Computed values

In-Zn-O in the amorphous phase (In:Zn at. ratio 5:1), O atom (bonded to 3 In; 3.28 Å from the defect) at an O vacancy (charge +2; the missing O was bonded to 3 In; nearest metals In at 2.1 Å, In at 2.1 Å, In at 2.7 Å, Zn at 3.0 Å and In at 3.8 Å) by HSE06 on r²SCAN geometries (remark: such values missed their lab check; a learned potential made the glass) -> ¹⁷O quadrupolar coupling constant C_Q -4.26 MHz